Computed values

1. N₂H₄ adsorbed on CH₂CHCH₂-precovered Rh(111) with 3.0 CH₂CHCH₂ per nm², cell cross-section 1.01 nm^2: rev-vdW-DF2 nearest-neighbour N_ads–Rh_surf distance 2.12 Å, N–H bond distance in the adsorbate 1.03 Å, d(N–N) in the adsorbate 1.46 Å